| crystal | space group | case | functional | result |
|---|---|---|---|---|
| Y5IrS4 | I4/mmm | - | DFT-r2SCAN | elastic constant (C11) 155 GPa; elastic constant (C12) 92.9 GPa; elastic constant (C13) 43.0 GPa; elastic constant (C33) 165 GPa; elastic constant (C44) 39.5 GPa; elastic constant (C66) 91.1 GPa |
| Ag2Mg(SeO3)2 | C2/m | - | DFT-r2SCAN | volume 13 Å³ per atom |
| α-YSF | P4/nmm | - | DFT-r2SCAN | bulk modulus 114 GPa |
| FeH3C4PO4 | Cc | 57Fe Mössbauer spectrum | r2SCAN+rVV10 | isomer shift against α-iron (Fe) -0.32 mm/s; quadrupole splitting (Fe) 2.15 mm/s; field gradient Vzz (Fe) 12.9 ×10²¹ V/m²; field gradient's asymmetry (Fe) 0.08 |